DFT results

r2SCAN gives the 108 O atoms in a-In-Ga-O (cation ratio In:Ga = 1:2) (defect-free, melt-quenched sample 6) (remark: not checked against measurements; a learned potential made the glass) a mean initial-state ΔE_B(O 1s) for the 5 sites with 1 In + 3 Ga coordination (zero at the mean of all O sites) of 0.29 eV.
r2SCAN gives the 12 O atoms (those within 4 Å of the defect) at an O vacancy (charge +2; the missing O was bonded to 2 In and 1 Ga; nearest metals Ga at 2.0 Å, In at 2.4 Å, In at 2.4 Å, Zn at 3.1 Å and Ga at 3.3 Å) in amorphous InGaZnO_x (In/Ga/Zn molar ratio 2/1/2) (remark: not checked against measurements; a learned potential made the glass; without the cell's charged background, about 0.2 eV higher per unit of positive charge) a mean O 1s binding energy shift in the initial-state approximation, relative to the same atoms without the defect of 0.42 eV.
r2SCAN predicts that the 12 O atoms (those within 4 Å of the defect) at an O vacancy (charge 0; the missing O was bonded to 1 Ga and 2 Zn; nearest metals Zn at 1.3 Å, Ga at 1.6 Å, Zn at 1.7 Å, Zn at 3.4 Å and Ga at 3.5 Å) in a-Ga-Zn-O (cation ratio Ga:Zn = 1:2) (remark: not checked against measurements; a learned potential made the glass) has a mean O 1s binding energy shift in the initial-state approximation, relative to the same atoms without the defect of -0.10 eV.
r2SCAN predicts that the 12 non-hydroxyl O atoms (those within 4 Å of the defect) at interstitial H (charge -1; as a hydroxyl; nearest metals Ga at 2.3 Å, Zn at 2.4 Å, In at 2.7 Å, Zn at 2.8 Å and In at 2.9 Å) in amorphous InGaZnO_x (In/Ga/Zn molar ratio 5/1/3) (remark: not checked against measurements; a learned potential made the glass; it may ionize in a larger cell; metals trap two of the electrons, and in HSE06 such forms are almost never as stable as charge +1; includes a lasting rearrangement of the glass; without the cell's charged background, about 0.2 eV higher per unit of positive charge) has a mean O 1s binding energy shift in the initial-state approximation, relative to the same atoms without the defect of 0.08 eV.
r2SCAN gives the 12 non-hydroxyl O atoms (those within 4 Å of the defect) at interstitial H (charge +1; as a hydroxyl; nearest metals Ga at 2.6 Å, In at 2.7 Å, In at 2.7 Å, Ga at 3.0 Å and Zn at 3.4 Å) in amorphous InGaZnO4 (remark: not checked against measurements; a learned potential made the glass; includes a lasting rearrangement of the glass; without the cell's charged background, about 0.2 eV higher per unit of positive charge) a mean O 1s binding energy shift in the initial-state approximation, relative to the same atoms without the defect of -0.10 eV.
r2SCAN predicts that the 12 O atoms (those within 4 Å of the defect) at interstitial H (charge -1; as H on metal; nearest metals Ga at 1.7 Å, Ga at 1.8 Å, Ga at 2.7 Å, Ga at 2.9 Å and Zn at 3.2 Å) in amorphous InGaZnO_x (In/Ga/Zn molar ratio 1/4/1) (remark: not checked against measurements; a learned potential made the glass; usually not the lowest form at this charge; without the cell's charged background, about 0.2 eV higher per unit of positive charge) has a mean O 1s binding energy shift in the initial-state approximation, relative to the same atoms without the defect of -0.25 eV.
r2SCAN gives the 11 non-hydroxyl O atoms (those within 4 Å of the defect) at interstitial H (charge -1; as a hydroxyl; nearest metals In at 2.4 Å, Ga at 2.5 Å, In at 2.5 Å, In at 2.6 Å and Zn at 2.7 Å) in amorphous In-Ga-Zn oxide (In:Ga:Zn = 4:1:1) (remark: not checked against measurements; a learned potential made the glass; it may ionize in a larger cell; metals trap two of the electrons, and in HSE06 such forms are almost never as stable as charge +1; includes a lasting rearrangement of the glass; without the cell's charged background, about 0.2 eV higher per unit of positive charge) a mean O 1s binding energy shift in the initial-state approximation, relative to the same atoms without the defect of 0.06 eV.
r2SCAN predicts that the 17 O atoms (those within 4 Å of the defect) at an O vacancy with one H 2.2 Å away (charge -1; as H on metal; the missing O was bonded to 2 In and 1 Zn; the metals nearest to the vacant site are In at 1.6 Å, Zn at 1.7 Å, In at 2.4 Å, Ga at 3.3 Å and In at 3.5 Å) in amorphous InGaZnO_x (In/Ga/Zn molar ratio 3/1/1) (remark: not checked against measurements; a learned potential made the glass; it may ionize in a larger cell; metals trap two of the electrons, and in HSE06 such forms are almost never as stable as charge +1; without the cell's charged background, about 0.2 eV higher per unit of positive charge) has a mean O 1s binding energy shift in the initial-state approximation, relative to the same atoms without the defect of -0.07 eV.